Calculated properties

P on In's site near the interface of Al2O3 on In-terminated InP(001), 3.0 Å into the InP from interface 1, the upper cation-terminated (001) face of InP against Al2O3, at a site bonded to 4 P / TASK (remark: one site in one model; shallow levels aren't counted; includes a wider rearrangement of the stack) / stable charge state at the VBM of InP: 2 e / stable charge state at the CBM of InP: 0.00 e